Relaxed structures from a DFT study of the reaction CH3(g) + H* → CH4(g) (abstraction by a radical) at a surface N adatom on H-covered InN(0001)-2×2 with N adatoms

They can include metastable forms and reference structures, such as a clean host or a free molecule. Learned potentials proposed many of the starting structures, and made any amorphous part.

A slab (B3CF9H18In48N51, net moment 1 μB), relaxed in r2SCAN+rVV10 with the first 45 atoms held:
130
Lattice="12.2549 0 0 -6.1275 10.6131 0 0 0 30" pbc="T T F"
F 3.507 1.156 6
F 9.5 2.459 6
F -0.753 3.46 6
F -2.62 4.693 6
F 3.373 5.997 6
F 5.375 6.998 6
F 3.507 8.231 6
F -2.754 9.535 6
F -0.753 10.536 6
B 4.085 0 6.457
B -2.042 3.538 6.457
B 4.085 7.075 6.457
H 10.213 0 6.987
H 1.021 1.769 6.987
H 7.149 1.769 6.987
H 4.085 3.538 6.987
H 1.021 5.307 6.987
H 7.149 5.307 6.987
H -2.043 7.075 6.987
H -5.106 8.844 6.987
H 1.021 8.844 6.987
N 4.085 0 7.997
N 10.213 0 7.997
N 1.021 1.769 7.997
N 7.149 1.769 7.997
N -2.042 3.538 7.997
N 4.085 3.538 7.997
N 1.021 5.307 7.997
N 7.149 5.307 7.997
N -2.043 7.075 7.997
N 4.085 7.075 7.997
N -5.106 8.844 7.997
N 1.021 8.844 7.997
In 2.042 0 8.685
In 8.17 0 8.685
In -1.021 1.769 8.685
In 5.106 1.769 8.685
In 2.042 3.538 8.685
In 8.17 3.538 8.685
In -1.021 5.307 8.685
In 5.106 5.307 8.685
In -4.085 7.075 8.685
In 2.042 7.075 8.685
In -1.021 8.844 8.685
In 5.106 8.844 8.685
N 8.169 0.003 10.834
N 5.109 1.783 10.836
N 11.221 1.764 10.841
N 8.159 3.529 10.849
N 2.055 3.559 10.845
N -1.011 5.316 10.836
N 5.09 5.303 10.846
N -4.082 7.076 10.835
N 2.048 7.06 10.846
N -1.023 8.831 10.848
N 5.107 8.846 10.835
N -4.083 10.6 10.841
In 4.1 0.01 11.535
In 1.022 1.769 11.489
In -2.041 3.555 11.535
In 7.132 5.305 11.527
In 1.029 8.829 11.526
In 7.134 1.764 11.567
In 4.104 3.533 11.586
In 1.007 5.32 11.585
In -2.039 7.061 11.567
In 4.091 7.085 11.57
In 7.134 8.841 11.556
In 4.089 10.599 11.556
N 1.022 1.77 13.615
N 4.118 0.022 13.702
N 7.119 1.754 13.727
N -2.04 3.578 13.702
N 7.11 5.307 13.659
N -2.04 7.043 13.727
N 4.107 7.113 13.743
N 1.041 8.811 13.657
N 7.129 8.844 13.705
N 4.095 10.596 13.705
N 4.12 3.519 13.76
N 0.987 5.326 13.758
In 2.047 0.016 14.327
In -1.009 1.781 14.326
In 2.033 3.522 14.309
In 8.147 3.555 14.35
In 8.146 7.054 14.36
In -0.995 8.833 14.35
In 2.036 10.581 14.36
In 5.115 1.749 14.545
In -1.043 5.304 14.545
In 5.105 5.333 14.456
In 2.064 7.087 14.453
In 5.123 8.873 14.534
N 2.05 0.052 16.438
N -0.98 1.802 16.438
N 1.993 3.452 16.428
N 8.104 3.575 16.464
N 8.108 7.01 16.476
N -0.955 8.807 16.465
N 2.017 10.525 16.476
N 5.075 5.336 16.607
N 2.079 7.062 16.602
N 5.164 8.944 16.76
N 5.123 1.726 16.869
N -1.067 5.3 16.868
In 4.002 3.591 17.238
In 1.108 5.26 17.237
In 10.147 0.151 17.261
In 0.998 1.729 17.264
In 7.32 1.738 17.288
In 10.099 3.396 17.283
In 7.122 5.292 17.333
In -2.154 7.209 17.289
In 1.023 8.812 17.335
In -4.943 8.863 17.261
In -2.108 10.444 17.284
In 4.096 7.103 17.486
N 9.199 1.758 18.528
N -3.076 8.845 18.528
N 2.607 4.517 18.729
H 0.993 1.721 19.025
H 7.246 5.246 19.083
H 0.929 8.891 19.085
H 2.231 3.862 19.422
H 9.202 1.751 19.547
H -3.085 8.845 19.547
C 4.182 7.309 19.651
H 4.366 8.352 19.921
H 4.988 6.692 20.049
H 3.238 6.992 20.093
